Crystal; Space group; System; Functional; Remark; Result
HfGeO₄; #115; -; MS2; doubtful: it includes the strain energy of another functional's geometry; enthalpy of formation -2.35 eV atom⁻¹
AlZn₄Pd₅; #123; -; PBEsol; -; computed energy gap 0.00 eV
MoW₂Se₆; #187; -0.75% (0001) biaxial strain; GFN1-xTB (tight binding); doubtful: it relaxed to a cell whose proportions differ from the given one's by over 8%; computed energy gap 1.20 eV
SnSb₃; #25; -; MS-PBEl; doubtful: it relaxed to a cell whose proportions differ from the given one's by over 8%; enthalpy of formation 0.00 eV atom⁻¹
VBaAsO₆; #149; -; MS0; -; V/N 13.9 Å³ per atom
BiSn₂Ag₆Au₃; #156; -; r²SCAN+rVV10; -; DOS within ~0.4 eV of EF 0.292 states/eV per atom
LiY2Cu2; P4/mbm; at 8 GPa; HISS; -; computed energy gap 0.00 eV
LaY4; I4/m; -; HSE06; -; lowest optical phonon frequency at Γ (imaginary shown as negative) 44.24 1/cm